First-principles data

Formula	Case	Theory	Remark	Reaction energy (from the separated reactants to the adsorbed products) [eV]
bare Cu(111)	reaction TiI4 → TiI3* + I*, 0.88 nm² cell	RPBE//r²SCAN+rVV10	not checked against measurements	-0.23